At the r2SCAN+rVV10 level, BF3 adsorbate on dimerized Si0.5Ge0.5(100), 2×1 reconstruction, every dimer atom carrying exactly one Cl (adsorbed without dissociation, 0.82/nm²) (remark: one random arrangement of the alloy) shows a distortion energy of the surface on adsorption of 0.01 eV, an adsorbate contribution to the deformation energy of 0.00 eV, an E_int between the deformed adsorbate and surface of -0.22 eV, a nonlocal vdW term of the adsorption energy of -0.12 eV, an adsorption-induced change in zero-point energy of 0.01 eV and a largest harmonic wavenumber of the adsorbed species of 1450 cm⁻¹.
At the ωB97M-V//ωB97X-D3(BJ) level, the gas-phase dissociation Ge(hmds)⁺ → Ge⁺ + hmds (hmds: bis(trimethylsilyl)amido) (remark: not checked against measurements) shows a dissociation energy at 0 K of 5.77 eV.
At the ωB97M-V//ωB97X-D3(BJ) level, the gas-phase dissociation SiCl3(acac)⁻ → SiCl2(acac) + Cl⁻ (acac: acetylacetonato) (remark: not checked against measurements) shows a dissociation energy at 0 K of 0.93 eV.
According to rev-vdW-DF2, surface-bound AlH2(MeNC(Me)NMe) on Ru(0001) (Me-amd: N,N'-dimethylacetamidinate) (remark: this method missed its lab check on binding energies; some starts fell apart, so it may be short-lived) has an adsorption free energy in the harmonic approximation at 200 °C and 10 Pa of -2.27 eV, an adsorption free energy in the harmonic approximation at 300 °C and 10 Pa of -2.00 eV and an adsorption free energy in the harmonic approximation at 400 °C and 10 Pa of -1.73 eV.
According to optB88-vdW//rev-vdW-DF2, CH3C/Co(0001) (0.85 nm² surface supercell) (remark: not checked against measurements; a forced packing, past saturation) has an adsorbate formation energy averaged over the layer, 11.8 nm⁻², with chemical potentials set by CH4(g) and H2(g) of 2.08 eV and an adsorbate formation energy averaged over the layer, 12.9 nm⁻², with chemical potentials set by CH4(g) and H2(g) of 2.62 eV.
According to r2SCAN+rVV10, an isolated slab of 6 cation layers cleaved from bulk α-Ga2O3 (corundum, R-3c) along the (10-10) plane (bare slab, Miller indices for a 5.0 × 5.0 × 13.4 Å cell) (remark: not checked against measurements) has a cation Bader charge averaged over cation layer 1 on both sides (layer 1 = outermost) of 1.85 e, a cation Bader charge averaged over cation layer 2 on both sides (layer 1 = outermost) of 1.96 e and a cation Bader charge averaged over cation layer 3 on both sides (layer 1 = outermost) of 1.96 e.
At the HSE06-D3(BJ) on r2SCAN+rVV10 geometries level, free-standing monolayer h-BN with a triangular nine-atom hole (six B and three N) whose 9 rim atoms each carry one H (in a periodic sheet of 96 atoms) shows a calculated gap between the filled and empty levels at Γ of 5.16 eV.
According to r2SCAN+rVV10, polar orthorhombic (Pca21) HfO2 with Sc on 6.25% of the cation sites and compensating vacancies on 1.56% of the O sites ((001) film at +1% biaxial strain, one quasi-random Hf30Sc2O63 cell, single domain, axis 1 the long one and 3 along the polarization as counted from fluorite) (remark: not checked against measurements) has a stiffness coefficient C44 of 89 GPa, a stiffness coefficient C55 of 84 GPa and a stiffness coefficient C66 of 119 GPa.
At the r²SCAN level, an O atom (bonded to 2 Ga and 1 Zn; 3.48 Å from the defect) at an O vacancy holding one H (charge -1; as H on metal; the missing O was bonded to 1 Ga and 2 Zn; nearest metals Ga at 1.8 Å, Zn at 2.1 Å, In at 2.5 Å, Zn at 3.0 Å and Zn at 3.4 Å) in InGaZnO4 (amorphous) (remark: not checked against measurements; a learned potential made the glass; metals trap two of the electrons, and in HSE06 such forms are almost never as stable as charge +1; includes a lasting rearrangement of the glass; without the cell's charged background, about 0.2 eV higher per unit of positive charge; with the core hole its sign may differ) shows an initial-state O 1s core-level shift (CLS) from the mean O binding energy in the defect-free film of 0.25 eV and an O 1s binding energy shift in the initial-state approximation, relative to the same atom without the defect of 0.21 eV.
According to HSE06 on r2SCAN geometries, an In atom (neighbours O at 2.12, 2.14, 2.18, 2.23, 2.31 and 2.32 Å; nearest metal Zn at 3.00 Å; 4.84 Å from the defect) at an O vacancy (charge +1; the missing O was bonded to 2 In and 2 Zn; nearest metals In at 2.0 Å, Zn at 2.3 Å, Zn at 2.5 Å, In at 2.7 Å and Zn at 3.2 Å) in In-Zn-O in the amorphous phase (In:Zn at. ratio 1:2) (remark: not checked against measurements; a learned potential made the glass; it may ionize in a larger cell; this method's Ga and In couplings were 30 to 70% too small in two measured radicals; the isotropic part lacks core polarization; this form is never the stable one in HSE06) has an a_iso(¹¹⁵In) of 69.9 MHz, an A_min(¹¹⁵In) (hyperfine principal value of smallest magnitude) of 68.7 MHz, a second-strongest principal hyperfine coupling to the indium-115 nucleus of 68.9 MHz and a ¹¹⁵In hyperfine coupling tensor principal component (largest in magnitude) of 72.1 MHz.
According to r2SCAN+rVV10, a free-standing (001) film of 6 cation layers cut from polar orthorhombic (Pca21) ZrO2 (polar axis c, with 4 H2O taken up on each face per 27 Å² cell, faces named by its polarization as cut) (remark: not checked against measurements; the film left that phase as it relaxed, and what it became depends on the search; some molecules are loosely bound and turn easily; sensitive to the arrangement of H) has an E_vac(P+ face) − E_vac(P− face) of -1.51 eV.
At the r²SCAN level, gallium mononitride in #186 (hexagonal wurtzite, shear plane (11-22), shear direction [-1-123], cell otherwise free to deform) shows a strain along the plane normal under 1.4% shear of 0.1 %, a strain along the plane normal under 3.5% shear of 0.3 %, a strain along the plane normal under 7% shear of 0.7 %, a strain along the plane normal under 10.5% shear of 1.3 %, a strain along the plane normal under 14% shear of 2.0 % and a strain along the plane normal under 17.5% shear of 2.7 %.
At the r²SCAN level, wurtzite Al0.67Sc0.33N with Zn on 2.08% of the cation sites and O on 2.08% of the anion sites (stress-free, one quasi-random Al31Sc16ZnN47O cell) shows an ε11^S (static, ⊥ c) of 9.46 and a static k value along c at fixed strain of 13.74.
According to optB88-vdW//rev-vdW-DF2, the reaction ring-C6* → chain-C6* on Al-terminated RuAl(100) (chain-C6: a chain of bare carbon atoms, ring-C6: a ring of bare carbon atoms) (remark: the same calculation in rev-vdW-DF2 missed its lab check) has an energy barrier for the surface reaction from the adsorbed initial state of 0.23 eV.
At the r2SCAN with half a core hole level, an O atom (neighbours Zn at 1.86 Å (which has 3 O), In at 2.17 Å (5 O), In at 2.21 Å (5 O), Zn at 2.35 Å (5 O)) in a-InGaZnO (In:Ga:Zn = 3:1:2) (defect-free, melt-quenched sample 3, broadened by 1 eV, energy scale aligned to the experimental peak of ZnO) (remark: such values missed their lab check; a learned potential made the glass) shows an onset energy of the oxygen K-edge NEXAFS spectrum at the 0.25 Mb level of 531.37 eV, a center of gravity of the O K-edge absorption from 528 to 548 eV of 538.41 eV, a X-ray absorption peak energy Ep (O K edge, 1st of 2 peaks) of 533.6 eV and an energy position of oxygen K-edge XANES peak 2 of 2 of 538.0 eV.
At the ωB97M-V/SMD//B3LYP-D4 level, the second transition state in the aqueous cleavage of the Ge-O bond of Ge(OH)2F-OSiH3 (a cluster model of SiGe's oxide) by acid hydrolysis with H3O⁺ (3 further explicit waters, etchant at 1 mol/L, associative path; at this point: 2 H transfers) shows a Ge-O WBO (bond to leaving group) of 0.52, an IAO partial charge of the central Ge of 1.79 e and an IAO atomic charge on the departing O atom of -0.94 e.
According to DFT-LDA, monoclinic P21/c HfO2 doped with 3.12% Sn on the cation sites (zero stress, one Hf31SnO64 special quasirandom structure (SQS)) (remark: not checked against measurements) has a min(apc, bpc, cpc) of 5.049 Å, a middle pseudocubic lattice parameter of 5.140 Å and a pseudocubic long-axis length of 5.218 Å.
At the ωB97X-D3(BJ) level, gaseous Ga(SH)⁺ (doublet, cation of: (sulfanyl)gallium) shows an ω_harm (mode 1 of 3, numbered by increasing wavenumber) of 326 cm⁻¹, an ω_harm (mode 2 of 3, numbered by increasing wavenumber) of 646 cm⁻¹ and an ω_harm (mode 3 of 3, numbered by increasing wavenumber) of 2688 cm⁻¹.
At the PW6B95-D3(BJ)//ωB97X-D3(BJ) level, the gas-phase reaction Si(CH3)3(NHSi(CH3)3) + cyclo[OSiH2OSiH2OSiH2] → Si(CH3)3(NHSiH2OSiH2OSiH2OSi(CH3)3) (second reactant: a molecular model of a siloxane ring of three Si; surface modeled: silica) (remark: not checked against measurements) shows a ΔH‡(298 K) relative to separated reactants on the singlet surface of 92.2 kJ/mol.
According to LC-ωPBE-D3(BJ)/SMD//B3LYP-D4, the aqueous cleavage of the Sn-O bond of Sn(OH)3-OGa(OH)2(H2O) (a cluster model of an oxide of In, Ga, Zn or Sn, such as IGZO or ITO) by water (neat H₂O, hydrolytic route, 3 added explicit H₂O) (remark: this method missed its lab check; the change with temperature is unreliable; the metal has fewer neighbors than in many solids, so may react far more easily than its film; the metal may hold too few waters; ωB97M-V's barriers on metals are below measured ones; forms with a further bridge, which can be much lower, were left out) has a log10 of the reaction rate per bond in 1/s from the Eyring equation for pure water at 80 °C of 6.4 and a log10 of the reaction rate per bond in 1/s from the Eyring equation for pure water at 160 °C of 7.5.
At the r²SCAN level, the threading edge (a-type) dislocation in SiC in P63mc (4H polytype, Burgers vector 1/3⟨11-20⟩, line along [0001], glide plane (1-100), lowest core structure found, dipole array with cores 11 Å apart) (remark: not checked against measurements) shows an average dislocation energy per unit length for two non-identical cores, core and elastic terms included of 2.644 eV/Å, an elastic energy prefactor Kb²/(4π) of the dislocation line of 1.181 eV/Å and an excess volume per unit length, mean of two unlike cores of 2.3 Å³/Å.
According to scalar-relativistic LDA, an isolated pair of neutral In and Te atoms (lowest electronic state found, head-on collision, by centre-of-mass energy) (remark: not checked against measurements) has a turning-point distance for a collision energy of 1000 eV of 0.730 Å and a turning-point distance for a collision energy of 3000 eV of 0.527 Å.
According to PBEsol (partly with r2SCAN force constants) + T-matrix and Boltzmann transport, Sb on Al's site in alpha-Al2O3 in R-3c (charge -2, Sb relaxed off the site, no free-carrier scattering, averaged over directions) (remark: the same calculation in r2SCAN missed its lab check on dopants that give free carriers; the defect's scattering is probably a little low; may not be converged in the phonon mesh; the change in the bonds probably reaches beyond the atoms calculated) has a phonon thermal conductivity at 300 K and a defect density of 1 × 10¹⁷ cm⁻³ of 36.4 W m-1 K-1, a κph (T = 300 K, n_def = 1 × 10¹⁸ cm⁻³) of 36.1 W m-1 K-1, a κ_lat(300 K) at a defect concentration of 1×10¹⁹ cm⁻³ of 33.2 W m-1 K-1, a lattice thermal conductivity κL (300 K, 1e20 defects/cm³) of 22.3 W m-1 K-1 and a 300 K lattice thermal conductivity at a defect density of 1E21 cm-3 of 9.55 W m-1 K-1.
At the r2SCAN+rVV10 level, HF/InAs(110), clean surface (adsorbed without dissociation, 0.64/nm²) (remark: this method missed its lab check) shows an E_slab+ads − E_slab − E_ads,free of -0.58 eV.